Calculated properties

a-InGaZnO$_4$ (low density, 4.75 g/cc), random O atom, no defects introduced
functional: LAK with a full core hole on r2SCAN geometries
remark: such values missed their lab check; a learned potential made the glass
centroid of the O K-edge absorption (over 528 to 548 eV, with 1 eV broadening, calibrated to ZnO's measured peak, mean over the 3 sites where it's bonded to 2 In, 1 Ga and 1 Zn): 538.46 eV
centroid of the O K-edge absorption (over 528 to 548 eV, with 1 eV broadening, calibrated to ZnO's measured peak, mean over the 4 sites where it's bonded to 2 In and 1 Zn): 538.19 eV
centroid of the O K-edge absorption (over 528 to 548 eV, with 1 eV broadening, calibrated to ZnO's measured peak, mean over the 6 sites where it's bonded to 1 In and 2 Ga): 538.61 eV
centroid of the O K-edge absorption (over 528 to 548 eV, with 1 eV broadening, calibrated to ZnO's measured peak, mean over the 14 sites where it's bonded to 1 In, 1 Ga and 1 Zn): 538.54 eV
centroid of the O K-edge absorption (over 528 to 548 eV, with 1 eV broadening, calibrated to ZnO's measured peak, mean over the 4 sites where it's bonded to 1 In, 1 Ga and 2 Zn): 538.41 eV
centroid of the O K-edge absorption (over 528 to 548 eV, with 1 eV broadening, calibrated to ZnO's measured peak, mean over the 4 sites where it's bonded to 1 In and 2 Zn): 538.37 eV